Computed values

With HSE06, on the structure from r2SCAN+U, we obtain for the manganese chromium vanadium oxide MnCrVO6 in P-421m, no. 113 an optical dielectric constant ε_∞ calculated with HSE06 of 8.49.

With optB86b-vdW, we obtain for Ge2Te3 in P-3m1 a mass per unit volume of 6.40 g/cm3, a ΔE vs. competing phases of 45 meV atom⁻¹ and a density of states at the Fermi level of 0.45 per eV per atom.

With r2SCAN meta-GGA, we obtain for Mg2ZrIr intermetallic in Fm-3m, no. 225 an atomic volume of 17.4 A^3/atom.

Calculations on Sr2AgSc2Ge2VO12 in C2/c, no. 15 with TASK yield a computed offset of the lowest direct gap above the band gap from the TASK meta-GGA of 0.04 eV.